| Formula | Symmetry | Theory | Remark | Total magnetic moment per atom [μB per atom] |
|---|---|---|---|---|
| Ru2OsAl6 | C222 | HSE06 | - | 0.00 |
| GeTe2S8O18F6 | P-1 | HSE06+D3 | - | 0.00 |
| europium tantalum tungsten sulfide (EuTa2WS6) | Amm2 | r2SCAN | the magnetic order is undecided | 0.70 |
| protactinium osmium boride (PaOs3B) | Pm-3m | r2SCAN+rVV10 | - | 0.00 |
| ScAsS4 | P-1 | HSE06 | - | 0.00 |
| NiAs-type MgS | - | r2SCAN+rVV10 | - | 0.00 |
| GdFeNiCu intermetallic | R3m | r2SCAN | the magnetic order is undecided | 1.14 |
| CsAg3Hg2SnAs4Se12 | C2 | r2SCAN+rVV10 | - | 0.00 |
| K3CuMg2Si2O8 | Pca21 | r2SCAN+rVV10 | - | 0.00 |
| Rb12BaSn5I12 | P3m1 | r2SCAN | - | 0.00 |
| NaInSeS | P3m1 | r2SCAN+rVV10 | - | 0.00 |
| orthorhombic Y3Ge5 | - | r2SCAN | - | 0.00 |
| rubidium silver selenide (RbAgSe2) | P4/mbm | r2SCAN+rVV10 | - | 0.00 |
| VO2F | Pbam | r2SCAN+U | - | 0.00 |
| Cs3NaMgSe2I2 | I-4m2 | r2SCAN+rVV10 | - | 0.00 |
| yttrium osmium silicide (YOsSi3) | I4mm | PBEsol | - | 0.00 |